Simulation summary

Q: What does HSE06 at r2SCAN's lattice give for interstitial O in quartz (SiO2) (P3_221) (charge 0, C1 symmetry, local vibrational mode: the 2nd highest of 2, mainly a stretch of Si-O, in a phonon gap) (remark: its lab check passed, but had no case like this; may lie within the host's longitudinal optical band)?
A: The harmonic vibrational frequency is 902 cm^-1.

Task: estimate the r2SCAN+rVV10 result for GaN in the wurtzite structure ((0001) film, biaxial in-plane strain of -2%).
Answer: average Bader charge of Ga 1.68 e and average Bader charge of N -1.68 e

Q: What does r2SCAN+rVV10 give for Ir(111)-supported Al6 cluster (minimum-energy configuration found, non-reacted with the surface) (remark: this method missed its lab check; a larger cell may hold a lower, longer shape)?
A: The binding energy of one atom to the rest of the adsorbed cluster, relative to an isolated adatom (positive if bound) is 0.53 eV.

Q: What does PBEsol (partly with r2SCAN force constants) + T-matrix and Boltzmann transport give for an Ir atom occupying a Si lattice site in 4H-SiC (4H phase, defect on the Si h site, charge state +1, without free-carrier scattering, orientationally averaged) (remark: the same calculation in r2SCAN missed its lab check on dopants that give free carriers; the defect's scattering is probably a little low; from a small supercell, whose images affect the defect strongly; the force constants are rough)?
A: The defect concentration nd that lowers κL by 10% at 300 K is 1.1e+18 cm⁻³ and the defect concentration nd that lowers κL by 50% at 300 K is 3.1e+19 cm⁻³.